- W2TiGeSi5 (I4mm, #107), (001)-plane biaxial strain: +3%: DFT (PBEsol) DOS within ~0.2 eV of E_F 0.260 states/eV per atom, E_strained − E_unstrained 31.58 meV/atom, average in-plane stress (tensile positive) 11.64 GPa
- Pt3Ni2Ge2Si3 (Cmmm): r2SCAN+rVV10 DOS within ~0.2 eV of E_F 0.360 states/eV per atom
- Y2AgGa (P4/mmm), at 1.5 GPa: DFT (PBE) DOS within ~0.2 eV of E_F 0.673 states/eV per atom, average Fermi velocity 3.423 10⁵ m/s
- hcp Nb (P63/mmc, #194): optB88-vdW DOS within ~0.2 eV of E_F 1.416 states/eV per atom, average Fermi velocity 4.809 10⁵ m/s
- Zn3Al5 (P2/m, #10), same cell size and shape as Cd3Al5: DFT (r2SCAN) (remark: doubtful) DOS within ~0.2 eV of E_F 0.372 states/eV per atom
- ZnAg3 (Cmmm, #65): revPBE DOS within ~0.2 eV of E_F 0.238 states/eV per atom, average Fermi velocity 11.48 10⁵ m/s, shear modulus (VRH average) 25.10 GPa, VRH-averaged elastic modulus E 68.09 GPa, ν_VRH 0.356, polycrystalline longitudinal elastic wave velocity v_l 3.517 km s⁻¹
- TiMo5 (P2/m, #10): DFT (PBE) DOS within ~0.2 eV of E_F 0.606 states/eV per atom
- VOTe (Pmn21, #31), same cell size and shape as TaOTe: DFT (PBEsol) DOS within ~0.2 eV of E_F 0.604 states/eV per atom, spin polarization ratio near the Fermi energy 70.36 %, highest spin moment of any atom 1.232 μ_B
- HfPtTe4 (P2/m): rSCAN DOS within ~0.2 eV of E_F 0.290 states/eV per atom
- Fe2CoPt2Ru3 (Pmm2, #25), same cell size and shape as Fe2CoPt2Ni3: PW91 DOS within ~0.2 eV of E_F 1.205 states/eV per atom, spin polarization ratio near the Fermi energy 4.48 %, highest spin moment of any atom 2.454 μ_B
- AuInSeTe (R3m, #160), uniaxial strain ∥ [0001]: +1.6%: DFT (PBE) DOS within ~0.2 eV of E_F 0.221 states/eV per atom, average Fermi velocity 4.262 10⁵ m/s
- TiRu3Al2 (P-3m1, #164): DFT (LDA) DOS within ~0.2 eV of E_F 0.619 states/eV per atom